Computed values

Q: What does HSE06 hybrid DFT give for Sn₈Cu₇Au (P2/m)?
A: The electronic DOS in a window of about ±0.4 eV centered on the Fermi energy is 0.278 states/eV per atom.